First-principles data

compound, space group, method, result
F5 Ge1 K1 Mn1, C2/c, r2SCAN+U, avg. Bader vol. (K) 19.2 Å³; avg. Bader vol. (Mn) 10.4 Å³; avg. Bader vol. (Ge) 16.8 Å³; avg. Bader vol. (F) 16.4 Å³
lithium lanthanum orthosilicate (LiLaSiO4), P21/c, r²SCAN, avg. Bader vol. (Li) 3.5 Å³; avg. Bader vol. (La) 18.7 Å³; avg. Bader vol. (Si) 2.8 Å³; avg. Bader vol. (O) 17.0 Å³
Al3 Au1 Co1 Ni1 Zr3, P-6, r²SCAN, avg. Bader vol. (Zr) 14.3 Å³; avg. Bader vol. (Co) 20.4 Å³; avg. Bader vol. (Ni) 24.7 Å³; avg. Bader vol. (Au) 28.8 Å³; avg. Bader vol. (Al) 11.0 Å³
Al4 In1 Rh1 Sc1, P4/mmm, r²SCAN, avg. Bader vol. (Sc) 11.8 Å³; avg. Bader vol. (Rh) 36.9 Å³; avg. Bader vol. (In) 27.0 Å³; avg. Bader vol. (Al) 12.2 Å³
Cs1 O12 Sb3 Zn4, R3, r²SCAN, avg. Bader vol. (Cs) 27.5 Å³; avg. Bader vol. (Zn) 10.2 Å³; avg. Bader vol. (Sb) 9.2 Å³; avg. Bader vol. (O) 13.4 Å³
Br1 Ga1 Se1, Pmn21, r2SCAN+rVV10, avg. Bader vol. (Ga) 14.0 Å³; avg. Bader vol. (Se) 31.0 Å³; avg. Bader vol. (Br) 37.0 Å³
K2 Li1 Np1 S4, P2/m, r²SCAN, avg. Bader vol. (K) 20.9 Å³; avg. Bader vol. (Li) 4.1 Å³; avg. Bader vol. (Np) 18.5 Å³; avg. Bader vol. (S) 33.3 Å³
Ga4 In1 Mg1, Immm, r²SCAN, avg. Bader vol. (Mg) 7.0 Å³; avg. Bader vol. (In) 24.6 Å³; avg. Bader vol. (Ga) 22.5 Å³
Ba2RhSbN, P4/mmm, r2SCAN+rVV10, avg. Bader vol. (Ba) 26.6 Å³; avg. Bader vol. (Rh) 25.8 Å³; avg. Bader vol. (Sb) 42.3 Å³; avg. Bader vol. (N) 14.1 Å³
B1 S3 Sc4, Cmmm, r²SCAN, avg. Bader vol. (Sc) 10.5 Å³; avg. Bader vol. (B) 21.5 Å³; avg. Bader vol. (S) 24.6 Å³
RbAgBe2F6, C2/c, r²SCAN, avg. Bader vol. (Rb) 23.3 Å³; avg. Bader vol. (Ag) 19.0 Å³; avg. Bader vol. (Be) 1.3 Å³; avg. Bader vol. (F) 15.1 Å³
Mn2FeGa3, Cmce, r²SCAN, avg. Bader vol. (Mn) 12.3 Å³; avg. Bader vol. (Fe) 12.8 Å³; avg. Bader vol. (Ga) 14.9 Å³
ZnGeF6, P-31c, r²SCAN, avg. Bader vol. (Zn) 8.6 Å³; avg. Bader vol. (Ge) 5.4 Å³; avg. Bader vol. (F) 12.9 Å³
Ag1 Au4 La1, F-43m, r²SCAN, avg. Bader vol. (La) 20.5 Å³; avg. Bader vol. (Ag) 20.7 Å³; avg. Bader vol. (Au) 20.4 Å³
Bi2 Ga1 Y5, Pnma, r2SCAN+rVV10, avg. Bader vol. (Y) 20.3 Å³; avg. Bader vol. (Ga) 37.6 Å³; avg. Bader vol. (Bi) 43.4 Å³
Sb1 Si1 Te2 Y4, P2/m, r2SCAN+rVV10, avg. Bader vol. (Y) 16.8 Å³; avg. Bader vol. (Si) 36.3 Å³; avg. Bader vol. (Sb) 40.6 Å³; avg. Bader vol. (Te) 41.3 Å³
Au1 Ba6 N1 Zn2, P21/c, r²SCAN, avg. Bader vol. (Ba) 35.4 Å³; avg. Bader vol. (Au) 42.7 Å³; avg. Bader vol. (Zn) 54.0 Å³; avg. Bader vol. (N) 20.8 Å³
Cs1 F6 Ti1 Tl1, P312, r²SCAN, avg. Bader vol. (Cs) 38.9 Å³; avg. Bader vol. (Tl) 32.1 Å³; avg. Bader vol. (Ti) 6.5 Å³; avg. Bader vol. (F) 17.2 Å³
C7H10NO6P, P-1, r2SCAN+rVV10, avg. Bader vol. (C) 10.1 Å³; avg. Bader vol. (H) 3.6 Å³; avg. Bader vol. (P) 2.8 Å³; avg. Bader vol. (O) 16.5 Å³; avg. Bader vol. (N) 12.0 Å³
Ag3 Au8 Sr1, R3m, r²SCAN, avg. Bader vol. (Sr) 17.5 Å³; avg. Bader vol. (Ag) 19.6 Å³; avg. Bader vol. (Au) 20.3 Å³
Hf4 Mo1 Zr1, C2/m, r²SCAN, avg. Bader vol. (Hf) 20.7 Å³; avg. Bader vol. (Zr) 20.7 Å³; avg. Bader vol. (Mo) 24.3 Å³
Ca6 Cu1 Zn1, I4/mmm, r²SCAN, avg. Bader vol. (Ca) 28.7 Å³; avg. Bader vol. (Cu) 42.5 Å³; avg. Bader vol. (Zn) 46.2 Å³
double perovskite Ca3OsO6, -, r²SCAN, avg. Bader vol. (Ca) 11.6 Å³; avg. Bader vol. (Os) 9.9 Å³; avg. Bader vol. (O) 13.8 Å³
Cu6 Sn6 Sr1, Immm, r²SCAN, avg. Bader vol. (Sr) 17.6 Å³; avg. Bader vol. (Cu) 14.8 Å³; avg. Bader vol. (Sn) 23.2 Å³